DFT results

intermetallic Ta4Nb2Mo3W3 (R-3m), m/n superlattice, m = 1, n = 1; r2SCAN; density: 13.85 g/cm³; mean distance to the nearest neighbour: 2.782 Å; lattice constant a: 5.270 Å; lattice constant c: 26.16 Å; mean distance from Mo to its 6 nearest neighbours: 2.634 Å; mean distance from W to its 6 nearest neighbours: 2.652 Å